First-principles data

According to r2SCAN, the (10-14) surface plane of Sc2MgO (#166) (outermost layer Sc, subsurface MgO) has a tensile surface stress averaged over directions of 0.8 N/m.
According to r2SCAN, the (001) surface plane of BiZn2VO6 (#2) (outermost layer O (out of VO2), subsurface VO (out of VO2) and O) has a tensile surface stress averaged over directions of 1.1 N/m.
At the r2SCAN level, the (100) surface plane of Ca3MgPd3 (#63) (outermost layer Ca3MgPd3, subsurface Ca3MgPd3) shows a tensile surface stress averaged over directions of 0.7 N/m.
At the r2SCAN level, the (10-10) surface plane of Cs2HfF6 (cesium hexafluorohafnate) (#164) (outermost layer Cs, subsurface F) shows a tensile surface stress averaged over directions of 0.2 N/m.
At the r2SCAN level, the (110) surface plane of UPd2Ga (#62) (outermost layer PdGa, subsurface UPd) shows a tensile surface stress averaged over directions of 0.8 N/m.
According to r2SCAN+rVV10, the (110) surface plane of Ba3In2P4 (#15) (outermost layer InP, subsurface Ba) has a tensile surface stress averaged over directions of 0.8 N/m.
At the r2SCAN level, the (131) surface plane of BaSrGa3 (#63) (outermost layer Ga, subsurface Ga and Ba) shows a tensile surface stress averaged over directions of 0.6 N/m.
At the r2SCAN level, the (0001) surface plane of La2PtAl6Si4 (#166) (outermost layer Al, subsurface Si) shows a tensile surface stress averaged over directions of 0.9 N/m.
At the r2SCAN level, the (001) surface plane of SrGeO3 (strontium germanate) (#14) (outermost layer SrO, subsurface O) shows a tensile surface stress averaged over directions of 0.3 N/m.
At the r2SCAN+rVV10 level, the (001) surface plane of KPdPS4 (#136) (outermost layer a half-occupied layer of K, subsurface S) shows a tensile surface stress averaged over directions of -0.1 N/m.
According to r2SCAN, the (010) surface plane of CsCO2N6 (#14) (outermost layer O, subsurface CsN) has a tensile surface stress averaged over directions of 0.1 N/m.
At the r2SCAN level, the (103) surface plane of YbHCl (#129) (outermost layer YbCl, subsurface H) shows a tensile surface stress averaged over directions of 0.3 N/m.